Within r2SCAN+rVV10, GaCoLa2Sb (P4/mmm) is found to have an interband ε2 (0.5 eV) of 27, an interband ε2 (0.75 eV) of 18, an interband ε2 (1 eV) of 14, an interband ε2 (1.25 eV) of 20, an interband ε2 (1.5 eV) of 16 and an interband ε2 (2 eV) of 18.

Within DFT-r2SCAN, Ba$_3$Pd$_4$Au$_4$ (I-43m) is found to have an interband ε2 (0.5 eV) of 1.6, an interband ε2 (0.75 eV) of 19, an interband ε2 (1 eV) of 34, an interband ε2 (1.25 eV) of 33, an interband ε2 (1.5 eV) of 28 and an interband ε2 (2 eV) of 18.

YPtSn2 (P4/nmm) was studied in DFT-r2SCAN, where its interband ε2 (3 eV) equals 16 and its interband ε2 (5 eV) equals 9.2.

BaPdSb (P6$_3$/mmc) was studied in r2SCAN+rVV10, where its interband ε2 (0.5 eV) equals 2.3, its interband ε2 (0.75 eV) equals 12, its interband ε2 (1 eV) equals 21, its interband ε2 (1.25 eV) equals 7.0, its interband ε2 (1.5 eV) equals 5.3 and its interband ε2 (2 eV) equals 9.5.

Within DFT-r2SCAN, Pt2AgIn2 (P4/mbm) is found to have an interband ε2 (0.5 eV) of 48, an interband ε2 (0.75 eV) of 27, an interband ε2 (1 eV) of 15, an interband ε2 (1.25 eV) of 12, an interband ε2 (1.5 eV) of 19 and an interband ε2 (2 eV) of 19.

Y3IrGa3Si2 (P-62m) was studied in DFT-r2SCAN, where its interband ε2 (0.5 eV) equals 26, its interband ε2 (0.75 eV) equals 8.6, its interband ε2 (1 eV) equals 7.8, its interband ε2 (1.25 eV) equals 14, its interband ε2 (1.5 eV) equals 17 and its interband ε2 (2 eV) equals 23.

Within DFT-r2SCAN, ordered Au$_2$Ga$_{0.5}$Al$_{0.5}$ (P2$_1$/c) is found to have an interband ε2 (3 eV) of 9.4 and an interband ε2 (5 eV) of 4.8.

Within DFT-r2SCAN, La$_2$MgAg$_4$Sn$_3$ (P-4m2) is found to have an interband ε2 (3 eV) of 13 and an interband ε2 (5 eV) of 7.0.